{"formula": "OH-terminated SiO2(101) (α-cristobalite, single silanols, 4.9 OH nm⁻²)", "case": "etch step (*CH2)Si(CH3)3 + HF(g) + H2O(g) → *CH3 + H2O(g) + SiF(CH3)3(g) (HF breaking the last Si-C back bond, with H2O as the proton's relay), 1.63 nm² supercell", "xc": "r²SCAN+rVV10", "E_HOMO − E_vac of the slab before reaction [eV]": -7.14, "slab conduction band minimum (CBM) including surface states, relative to vacuum, before reaction [eV]": -1.37, "highest occupied eigenvalue of the reacted slab, referenced to the vacuum level, with no gas-phase products present [eV]": -7.98, "E_LUMO − E_vac of the slab (after the step, any gaseous product desorbed) [eV]": -1.35}
{"formula": "silicon (100) surface in the 2×1 reconstruction with one fluorine atom at each end of every dimer", "case": "etch step (*Si)2(*SiF)SiF → the surface without it + SiF2(g) (SiF2 leaving, with its neighbour's F; doped with As; As in place of a subsurface Si, two bonds from the site), 1.18 nm² supercell", "xc": "r²SCAN+rVV10", "remark": "for the first to leave a perfect terrace; for very heavy doping, and the dopant's effect is uncertain by about 0.1 eV; its k-points omit Γ, so the gap may be too wide", "highest occupied eigenvalue of the reacted slab, referenced to the vacuum level, with no gas-phase products present [eV]": -5.81, "E_LUMO − E_vac of the slab (after the step, any gaseous product desorbed) [eV]": -5.62}